We ran r²SCAN+rVV10 on Pt substituting for Ru (site 5 of 8) in Ru4IrNi2 [P3m1] (12.5% Pt) and found that its density of states within about 0.4 eV of the Fermi energy is 1.142 states/eV per atom.